Within ωB97M-V//ωB97X-D3(BJ), the gas-phase reaction CH3CH2OH + Si(OCH3)(OSiH3)3 → CH3OH + Si(OSiH3)3(OCH2CH3) (second reactant: a molecular model of a methoxy group; surface modeled: silica) is found to have an Eckart-barrier tunneling enhancement factor at the highest saddle point at 100 °C of 1.6, an Eckart-barrier tunneling enhancement factor at the highest saddle point at 200 °C of 1.3, an Eckart-barrier tunneling enhancement factor at the highest saddle point at 300 °C of 1.2 and an Eckart-barrier tunneling enhancement factor at the highest saddle point at 400 °C of 1.2.
Within DFT (r2SCAN), the perfect screw dislocation in boron monoarsenide in F-43m (Burgers vector 1/2⟨110⟩, line along ⟨110⟩, core structure: shuffle set, in the middle of a six-membered ring, dipole array with cores 17 Å apart) (remark: not checked against measurements) is found to have a shortest B-As bond length at the dislocation core of 1.96 angstrom and a maximum B–As bond length at the dislocation core of 2.36 angstrom.
A Zn atom (bonded to 4 O; 2.71 Å from the defect) at an O vacancy holding two H (charge +2; as one H on metal and a hydroxyl; the missing O was bonded to 3 In and 1 Zn; nearest metals In at 2.1 Å, In at 2.1 Å, In at 2.6 Å, Zn at 2.7 Å and In at 3.6 Å) in amorphous phase of In-Ga-Zn-O with 5:1:3 cation stoichiometry was studied in LAK on r2SCAN geometries (remark: such values missed their lab check; a learned potential made the glass; includes a lasting rearrangement of the glass), where its ⁶⁷Zn quadrupolar coupling constant C_Q equals -24.3 MHz.
Within HSE06 on r2SCAN geometries, an In atom (neighbours O at 2.09, 2.17, 2.20 and 2.21 Å; nearest metal Zn at 2.85 Å; 1.83 Å from the defect) with the most spin in its sphere at an O vacancy holding one H (charge 0; as H on metal; the missing O was bonded to 3 In and 1 Zn; nearest metals In at 1.8 Å, Zn at 2.2 Å, In at 2.5 Å, In at 2.7 Å and In at 2.8 Å) in amorphous InGaZnO4 of low density (5.53 g/cm³) (remark: not checked against measurements; a learned potential made the glass; it may ionize in a larger cell; this method's Ga and In couplings were 30 to 70% too small in two measured radicals; the isotropic part lacks core polarization; this form is never the stable one in HSE06) is found to have an a_iso(¹¹⁵In) of 2750 MHz, a ¹¹⁵In hyperfine interaction along the principal axis of weakest coupling of 2662 MHz, a principal ¹¹⁵In hyperfine coupling constant of intermediate magnitude of 2664 MHz and a ¹¹⁵In A-tensor principal value (largest by absolute value) of 2924 MHz.
Within PBE0-D3(BJ), the gas-phase reaction BBr3(thf) → BBr3 + THF (thf: tetrahydrofuran) is found to have a r(B-O), leaving ligand, reactant geometry of 1.554 angstrom, a cumulative Wiberg-Mayer bond order of the leaving ligand to the remaining fragment of 0.67, a reciprocal of the compliance constant of the bond that breaks of 184 N/m, a net Bader charge on the leaving group in the reactant of 0.02 e and a vertical electronic dissociation energy (unrelaxed fragments) of 197 kJ mol⁻¹.
rutile TiO₂ with 2 Ti replaced by La and 1 by Mo in a supercell of 8 formula units (lowest-energy configuration found, relaxed to zero stress, space group P1, parent rutile axes with a ≤ b) was studied in r2SCAN+rVV10 (remark: not checked against measurements; the rutile cell is partly reconstructed; undoped rutile TiO2 comes out much too soft; includes local shifts around the defects), where its mean Ti polar displacement ⟨ua⟩ equals 0.060 angstrom, its mean Ti polar displacement along the b axis equals 0.083 angstrom and its mean Ti polar displacement along the c axis equals 0.246 angstrom.
Within DD-PBE0 on HSE06 geometries, an interstitial Ta atom (Taᵢ) in β-trisilicon tetranitride (charge +3, spin 1, about S6 symmetry, nucleus: Si with 4 N at 1.72 to 1.75 Å, 4.55 Å from the atom with the most spin, mean of 6 alike) is found to have a ∫(ρ↑ − ρ↓) dV over the atom's Voronoi cell of 0.001 electrons.
Within r2SCAN+rVV10, W(NtBu)2(NMe2)2 adsorbed on bare Ir(111) (adsorbed as the whole molecule, 0.63 per square nanometre) (remark: this method missed its lab check) is found to have a binding energy to the surface (negative if bound) of -3.89 eV.
Within r2SCAN+rVV10//rev-vdW-DF2, SiBr₃N(CH₃)₂* → N(CH₃)₂* + SiBr₃* on the Si-terminated C49-TiSi₂(021) surface (a < c < b) (remark: the same calculation in rev-vdW-DF2 missed its lab check; only an estimate, as no saddle converged) is found to have a reaction barrier measured from the adsorbed reactant of 1.49 eV and a transition-state energy referenced to the vapor-phase reactant of 0.73 eV.
The reaction Si-C + HF → Si-F + H-C of one molecule with one Si-C bond in H-free amorphous silicon oxycarbide with 9 at.% C (Si₄₂C₁₀O₆₄ model) (one 1.97 Å bond chosen for a low-energy saddle point, first shell 2 O + 2 C around the attacked Si and 4 Si around the leaving C, whose remaining bonds make angles of 84°, 104° and 129° with that bond) was studied in PBE0-D3(BJ) on r2SCAN+rVV10 geometries (remark: not checked against measurements; the glass is a bond-switching model), where its relative energy ΔE of the reactant complex (free gas + empty glass = 0) equals -0.46 eV.
a bilayer of H-WSTe (S-W-Te from the bottom) on MoSe2 in AbA CbC stacking (sites lettered from the bottom, anions in capitals, strained to a common lattice) was studied in HSE06-D3(BJ) on r2SCAN+rVV10 geometries (remark: not checked against measurements; sensitive to the layer spacing, which this method didn't relax), where its relative energy with respect to AbA BaB stacking equals 9.52 meV per unit cell.
Within r2SCAN+rVV10 with HSE06 band edges, an interstitial Zn atom (Znᵢ) in wurtzite cadmium(II) selenide in P6₃mc (remark: a further charge may be stable; a lower state may be missing; the guest may have taken a host atom's site) is found to have a most positive thermodynamically stable charge state of 2 e.
Within r2SCAN+rVV10, perovskite SrTiO3 ((110) film at +0.5% biaxial strain, space group P1, pseudocubic axes a ≤ b) (remark: this method missed its lab check; functionals disagree on how polar it is; the cell is polar, so this may be a frozen ferroelectric's response; its symmetry isn't settled; r2SCAN+rVV10 missed a lab check of how strain shifts anatase's soft mode; omits the quantum motion that keeps real SrTiO3 non-polar) is found to have a soft TO mode frequency for E ∥ a of 63 1/cm, a polar soft-mode frequency ωSM along b of 22 1/cm, a polar soft-mode frequency ωSM along c of 22 1/cm, a soft-mode dielectric strength normalised to the sum over all polar phonons (E ∥ a) of 0.75, a soft-mode share of the b-axis lattice permittivity of 0.27 and a fraction of the c-axis ionic permittivity due to the soft mode of 0.28.
Within r2SCAN+rVV10, polar orthorhombic (Pca21) HfO₂ with Nb on 12.5% of the cation sites and N on 6.25% of the anion sites (zero external stress, single Hf₂₈Nb₄O₆₀N₄ SQS cell, concerted ferroelectric switching via tetragonal geometry) (remark: this method missed its lab check; the tetragonal structure is distorted; real films switch at far lower fields) is found to have an Ec (intrinsic, max. path slope, forward) of 16.5 MV/cm and a homogeneous-switching coercive field from the path's steepest slope, backward of 16.9 MV/cm.
Mo(CO)4 adsorbed on Mo/N-terminated β-Mo2N(001) was studied in optB88-vdW//rev-vdW-DF2 (remark: the same calculation in rev-vdW-DF2 missed its lab check; a bond is so stretched that an adsorbate may be little more than its pieces; a ligand is bound by another atom than usual), where its formation energy taking Mo(s), CH₄(g), H₂O(g) and H₂(g) as the reference states equals 4.49 eV.
the reaction NCCHO* → CHCN* + O* on Cu(111) was studied in RPBE//rev-vdW-DF2, where its transition-state energy referenced to the vapor-phase reactant equals 1.72 eV.
Within B2GP-PLYP-D3(BJ)//ωB97X-D3(BJ), dissociative ionization of gaseous AlCl₂(OSiH₃) into AlCl(OSiH₃) + Cl⁺ + 2 e⁻ by electron impact (remark: not checked against measurements) is found to have a thermochemical threshold Eth(0 K) of 17.83 eV.
A C atom (in C6H20AlN3; bonded to 3 H and N; C-N 1.45 Å; one of 2 alike) of reacted Al(NMe2)3 (turned into C6H20AlN3 (with H2 from the slab, on O)) on amorphous SiO₂ surface with OH at an areal density of 4.1 nm⁻² (0.69 nm⁻² coverage) was studied in PBEsol ΔSCF on r2SCAN+rVV10 geometries (remark: not checked against measurements; one small patch, and a learned potential made the glass; the surface is metastable, as it has a lower form; other products may be lower), where its ΔEB(C 1s) relative to C bonded to 3 H and N in Al(NMe2)3(g) equals 0.00 eV.
wurtzite ZnO with Si on 2.08% of the cation sites and compensating vacancies on 2.08% of the cation sites (stress-free, one quasi-random Zn46SiO48 cell) was studied in DFT (r2SCAN) (remark: not checked against measurements), where its stiffened longitudinal acoustic velocity along c equals 6.34 km s⁻¹.
Within HISS, a La atom occupying a Hf lattice site (LaHf) in monoclinic hafnium dioxide (spin magnetic moments of 1 and 0 μB in charge states 0 and -1, respectively) (remark: this method missed its lab check) is found to have a (0/-) CTL above the VBM of 1.18 eV and a (0/-) CTL below the CBM of 5.39 eV.
LaCuSi in P6₃/mmc (relaxed using the r2SCAN functional) was studied in PBEsol + Boltzmann transport with a constant mean free path (remark: not checked against measurements), where its [ρ(B) − ρ(0)]/ρ(0) (orbital, B ⊥ J, mean of three axes, Bλ = 100 T nm) equals 2.3 %, its [ρ(B) − ρ(0)]/ρ(0) (orbital, B ⊥ J, mean of three axes, Bλ = 1000 T nm) equals 61 %, its longitudinal orbital magnetoresistance Δρ/ρ at Bℓ = 100 T nm, averaged over three axes equals 0.35 % and its longitudinal orbital magnetoresistance Δρ/ρ at Bℓ = 1000 T nm, averaged over three axes equals 6.1 %.
Within rev-vdW-DF2//r2SCAN+rVV10, the reaction Ru(tmm)(CO)3 → Ru(tmm)(CO)2* + CO* (Ru(tmm)(CO)3 = tricarbonyl(trimethylenemethane)ruthenium) at a full inhibitor layer of methanesulfonic acid (bound by MeSO3H → CH3SO3* + ½ H2; 5.7 per nm²) on bare (0001) face of ruthenium (1.57 nm² of surface per supercell) (remark: not checked against measurements; a structure isn't fully relaxed; an inhibitor lifts off the surface, over an unknown barrier; from a constrained structure, not a true saddle; includes a rearrangement of the surface; the inhibitors move aside, over an unknown barrier) is found to have a transition-state energy referenced to the reactants at infinite separation of 4.42 eV, an activation energy from the adsorbed state of 4.75 eV and a change in transition-state energy on inhibition, inhibited minus uninhibited, most favourable site on each surface of 7.76 eV.
Within rev-vdW-DF2 with spin-orbit coupling, monolayer WS₂ on monolayer MoS₂ at 0° twist with AbA BcB stacking (bottom-up stacking notation, uppercase anions, strained into a commensurate 1×1 cell, clamped-ion calculation with symmetric dual-gate doping and 300 K carriers) (remark: not checked against measurements) is found to have a fractional carrier population of layer 1 from the bottom at an n-type doping of 0.3×10¹³ cm⁻² of 0.91, a fractional carrier population of layer 2 from the bottom at an n-type doping of 0.3×10¹³ cm⁻² of 0.09, a fractional carrier population of layer 1 from the bottom at an n-type doping of 1×10¹³ cm⁻² of 0.86, a fractional carrier population of layer 2 from the bottom at an n-type doping of 1×10¹³ cm⁻² of 0.14, a fractional carrier population of layer 1 from the bottom at an n-type doping of 3×10¹³ cm⁻² of 0.76 and a fractional carrier population of layer 2 from the bottom at an n-type doping of 3×10¹³ cm⁻² of 0.24.
AlBr₂Cl/Al₃Ta(110) (Al-terminated) was studied in RPBE//rev-vdW-DF2 (remark: the same calculation in rev-vdW-DF2 missed its lab check on binding energies), where its adsorption Gibbs free energy ΔG_ads(T, p) at T = 200 °C and p = 10 Pa, harmonic approximation equals -0.13 eV, its adsorption Gibbs free energy ΔG_ads(T, p) at T = 300 °C and p = 10 Pa, harmonic approximation equals 0.13 eV and its adsorption Gibbs free energy ΔG_ads(T, p) at T = 400 °C and p = 10 Pa, harmonic approximation equals 0.40 eV.
Within PBE0-D3(BJ), the gas-phase reaction TiCl3(O2CH) → TiHCl3 + CO2 is found to have a transition-state imaginary wavenumber (magnitude) of 313 1/cm, a d(C-H) of the breaking bond in the transition state of 1.782 angstrom, a d(Ti-O) of the breaking bond in the transition state of 2.181 angstrom and a forming Ti-H bond length in the transition state of 1.723 angstrom.
A Sb atom occupying a Si lattice site (SbSi) in FeSi-type ruthenium monosilicide in P2₁3 was studied in DD-RSH-CAM (remark: a further charge may be stable; this method missed its lab check), where its most positive thermodynamically stable charge state equals 1 e and its q_min (lowest stable charge state) equals 0.00 e.
wurtzite AlN co-doped with Mg (16.7% of cation sites) and Ti (16.7% of cation sites) ((0001) thin film under +2% biaxial strain, one quasirandom Al₃₂Mg₈Ti₈N₄₈ supercell, monodomain state) was studied in r2SCAN+rVV10 (remark: this method missed its lab check), where its d33,f (clamped film, out-of-plane) equals 13.65 pm/V.
Within r2SCAN-D4//PBE0-D3(BJ), the gas-phase reaction TeH(NEtMe) → Te + HNEtMe (remark: not checked against measurements; spin-orbit coupling is treated only roughly) is found to have a molar enthalpy of reaction, Δ_rH_m, at 298 K of 53.9 kJ mol⁻¹.
Within RPBE, the Σ25 (430)[001] symmetric tilt grain boundary in fluorite NiSi2 (remark: not checked against measurements; may depend on the cell's size) is found to have a grain boundary energy of 0.731 J/m2.
Within scalar-relativistic r2SCAN, an isolated pair of neutral He and Co atoms (lowest electronic state found, positive if the Co end is positive) is found to have a dipole moment at R = 0.25 Å of 1.32 D, a dipole moment at R = 0.3 Å of 1.46 D, a dipole moment at R = 0.35 Å of 1.63 D, a dipole moment at R = 0.4 Å of 1.80 D, a dipole moment at R = 0.45 Å of 1.95 D and a dipole moment at R = 0.5 Å of 2.06 D.
Within ωB97X-D3(BJ), gaseous AsH(iPr)⁻ (singlet, anion of: hydrido(isopropyl)arsenic) is found to have a Hirshfeld charge of the arsenic atom of -0.54 e, a Hirshfeld (stockholder) charge of the terminal H directly attached to the central As of -0.09 e and a Hirshfeld charge of the iPr ligand of -0.36 e.
dissociative ionization of gaseous AsH₂Br into AsHBr + H⁺ + 2 e⁻ by electron impact was studied in PBE0-D3(BJ)//ωB97X-D3(BJ) (remark: not checked against measurements), where its thermochemical threshold Eth(0 K) equals 16.47 eV.